Simulation summary

[DFT-r2SCAN] Ti4RuPd (P4/mmm) (remark: metallic, and in good metals electrons carry most of the heat): electron thermal conductivity ke at room temperature (WF law) = 34 W/mK, B/G = 2.03, speed of sound (longitudinal) = 6.16 km/s, transverse wave speed cT = 3.36 km/s, Debye sound velocity vD = 3.74 km/s, Debye temperature θD = 447 K, lower limit of lattice thermal conductivity = 1.2 W/mK
[r2SCAN+rVV10] PaOCl (R-3m): total magnetic moment per atom = 0.0 Bohr magnetons per atom
[r2SCAN+rVV10] ordered Mg0.75Cd0.25Po (P-43m): average Bader volume of Mg = 8.3 Å3, average Bader volume of Cd = 26.4 Å3, average Bader volume of Po = 60.5 Å3
[r2SCAN+rVV10] KEu2Cd2Sb3 (Pnma), Eu-151 Moessbauer spectrometry: average isomer shift relative to EuF3 = -11.3 mm/s
[DFT-r2SCAN] Cu2BSe3 (Cmc2_1): reflectance trough wavelength = 670 nm, reflectance R(λ_dip) = 6 %
[DFT-r2SCAN] ReGaGe (I4mm): formation enthalpy = 0.0 eV atom⁻¹
[DFT-r2SCAN] SrRuZnGa2 (P4/mmm): 4d orbital population per Ru atom (occupied states) = 7.7, mean energy of the filled ruthenium 4d states measured from the Fermi level = -2.87 eV, 3d orbital population per Zn atom (occupied states) = 10, mean energy of the filled zinc 3d states measured from the Fermi level = -7.39 eV, 4s orbital population per Ga atom (occupied states) = 1.4, mean energy of the filled gallium 4s states measured from the Fermi level = -6.59 eV
[DFT-r2SCAN] Cu6SnSi (Pmm2): imaginary dielectric function ε2 (interband only) at 0.5 eV = 79, imaginary dielectric function ε2 (interband only) at 0.75 eV = 34, imaginary dielectric function ε2 (interband only) at 1 eV = 16, imaginary dielectric function ε2 (interband only) at 1.25 eV = 7.9, imaginary dielectric function ε2 (interband only) at 1.5 eV = 5.8, imaginary dielectric function ε2 (interband only) at 2 eV = 13